| formula | space group | case | theory | energy of formation [eV] |
|---|---|---|---|---|
| SrGeN₂ | I-42d | neutral germanium-on-strontium antisite defect (GeSr), 32-atom cell, from the pure elements | SevenNet-0 (machine-learned potential) | 2.83 |
| Zr₅TiN₆ | P-3m1 | neutral interstitial nitrogen (Nᵢ), 36-atom cell, from the pure elements | r2SCAN | 2.89 |
| Pt₇Cu₄ | P-1 | neutral vacancy on the platinum sublattice (VPt) (site 2 of 4), 33-atom cell, Cu-rich | r2SCAN | 1.02 |
| TaRuPt2 | P4/mmm | neutral Ta vacancy, 32-atom cell, from the pure elements | PBEsol | 3.68 |